First-principles data

* gaseous PhPO3H2⁻, doublet, anion of: phenylphosphonic acid: ωB97X-D3(BJ) (remark: the ion is at best metastable) Hirshfeld group charge of each OH -0.1 e, Hirshfeld charge on P 0.41 e, Hirshfeld charge of the O atom with no attached H -0.47 e, Hirshfeld charge of the C atom with no attached H -0.22 e, lowest net charge of one CH group from Hirshfeld population analysis -0.16 e, Hirshfeld charge of the most positive CH group -0.07 e
* gaseous H2SO4⁺, doublet, cation of: sulfuric acid: ωB97X-D3(BJ) Hirshfeld group charge of each OH 0.21 e, Hirshfeld charge on S 0.68 e, Hirshfeld charge on each O atom that bears no H -0.05 e, integrated spin density per OH group (Hirshfeld partitioning) 0.01, unpaired spin population on sulfur from Hirshfeld analysis 0.01, Hirshfeld spin population on each O atom that bears no H 0.49